First-principles data

- Al2Se5 in C2/m, sheet, 4 layers: HSE06+D3 cleavage energy E_cl 0.2 J/m^2